First-principles data

r²SCAN run on an O vacancy holding one H in amorphous InGaZnO4, charge +1, with H bonded to Ga at 1.61 Å, Zn at 1.94 Å, and 2.64 Å from the nearest O (remark: a learned potential made the glass; this method's wavenumbers just missed their lab check) finished: ω_max of H (harmonic) = 1740 cm⁻¹, Bader charge on H = -0.45 e
r²SCAN run on O vacancy occupied by a single H atom in amorphous In-Ga-Zn-O (In:Ga:Zn = 2:1:1), charge -1, with H bonded to Zn at 1.85 Å, In at 2.02 Å, Zn at 2.10 Å, and 2.47 Å from the nearest O (remark: a learned potential made the glass; this method's wavenumbers just missed their lab check) finished: ω_max of H (harmonic) = 1173 cm⁻¹, Bader charge on H = -0.50 e